tetragonal AlFGeSr [No. 129] | r2SCAN meta-GGA | F 2p PDOS per atom integrated over occupied states 5.8 | centre of gravity of the occupied F 2p states with respect to the Fermi energy -6.64 eV
tetragonal Cu₂LaP₂ [No. 139] | r2SCAN meta-GGA | G-modulus 43.8 GPa | E-modulus 115 GPa | Poisson's ratio 0.31 | volumetric mass density 6.38 g/cc | K 102 GPa | universal anisotropy index A^U 0.75
rhombohedral AgAl₂Pr [No. 166] | r2SCAN meta-GGA | average interband contribution to Im(ε) in the 800–2500 nm range 34
monoclinic La₂Pt₆Si [No. 12] | r2SCAN meta-GGA | La 5d PDOS per atom integrated over occupied states 2.1 | centre of gravity of the occupied La 5d states with respect to the Fermi energy -3.56 eV | La 4f PDOS per atom integrated over occupied states 0.2 | centre of gravity of the occupied La 4f states with respect to the Fermi energy -2.78 eV | Pt 5d PDOS per atom integrated over occupied states 9.0 | centre of gravity of the occupied Pt 5d states with respect to the Fermi energy -3.48 eV
cubic AlPt₃ | r2SCAN meta-GGA | interband part of Im ε(ω) at a photon energy of 3 eV 16 | interband part of Im ε(ω) at a photon energy of 5 eV 7.0
La3Pt4Sn4 [Immm] | r2SCAN meta-GGA | volume-normalized absorption cross section of a small nanosphere in water (400–700 nm) 15 μm²/μm³ | volume-normalized absorption cross section of a small nanosphere in water (700–1350 nm) 5.5 μm²/μm³
tetragonal Pt₄RhV₅ [No. 123] | r2SCAN meta-GGA | product of resistivity and electron mean free path along the least favourable axis 15.0 ×10⁻¹⁶ Ω m²
Tl4Ra3O9 [R32] | HSE06 hybrid DFT | theoretical minimum direct band gap 0.58 eV | theoretical electronic band gap Eg with SOC included 0.55 eV | theoretical direct gap Eg,dir with spin-orbit coupling included 0.55 eV